Computed values

CdI2-type TiCl2 (P-3m1) by r²SCAN+D4 -> spin magnetic moment of Ti 1.42 μB
C14 Laves phase Cr2Ti by r²SCAN+rVV10 -> spin magnetic moment of Ti 0.00 μB, spin magnetic moment of Cr 0.00 μB
beta-Ti3Au (Pm-3n) by vdW-DF3-opt2 -> spin magnetic moment of Ti 0.00 μB
Ti5Ge3 (P63/mcm, #193) by HSE06+D3 -> spin magnetic moment of Ti 0.00 μB
B2 nitinol (Pm-3m, #221) by PBE+D3 -> spin magnetic moment of Ti 0.00 μB, spin magnetic moment of Ni 0.00 μB
TiBr2 (titanium dibromide) (P-3m1, #164) by HSE06 hybrid DFT -> spin magnetic moment of Ti 1.60 μB
TiOCl (titanium(III) oxychloride) (Pmmn, #59) by HSE06+D3 -> spin magnetic moment of Ti 0.67 μB
L10 titanium aluminide by HSEsol -> spin magnetic moment of Ti 0.93 μB
Mn2Ti Laves phase by rev-vdW-DF2 -> spin magnetic moment of Ti 0.00 μB, spin magnetic moment of Mn 0.00 μB
tistarite (titanium(III) oxide) by r²SCAN+D3 -> spin magnetic moment of Ti 0.00 μB
B19 PtTi (Pmma, #51) by r²SCAN+D3 -> spin magnetic moment of Ti 0.31 μB
GaTi2 (P63/mmc, #194) by vdW-DF-cx -> spin magnetic moment of Ti 0.00 μB
Ti5Si3 (pentatitanium trisilicide) (P63/mcm, #193) by HSE06+D3 -> spin magnetic moment of Ti 0.00 μB
rhombohedral TiF3 (R-3c) by vdW-DF2 -> spin magnetic moment of Ti 0.73 μB
Ti4O7 (P-1) by optB86b-vdW -> spin magnetic moment of Ti 0.25 μB
tetragonal RhTi by BEEF-vdW -> spin magnetic moment of Ti 0.00 μB
TiFe (Pm-3m) by HSE06 hybrid DFT -> spin magnetic moment of Ti 1.35 μB, spin magnetic moment of Fe 2.78 μB
Ti2Na2As2O (I4/mmm, #139) by r²SCAN0 -> spin magnetic moment of Ti 0.75 μB
L21 InTiPd2 by rev-vdW-DF2 -> spin magnetic moment of Ti 0.00 μB
half-Heusler titanium cobalt antimonide by DFT (PBE) -> spin magnetic moment of Ti 0.00 μB, spin magnetic moment of Co 0.00 μB
A15 Ti3Ir (Pm-3n) by rVV10 -> spin magnetic moment of Ti 0.00 μB
Ti2Na2Sb2O (I4/mmm, #139) by PBE0 -> spin magnetic moment of Ti 0.76 μB
B19 PdTi (Pmma, #51) by r²SCANh -> spin magnetic moment of Ti 0.82 μB
Au2Ti (I4/mmm, #139) by LAK -> spin magnetic moment of Ti 0.78 μB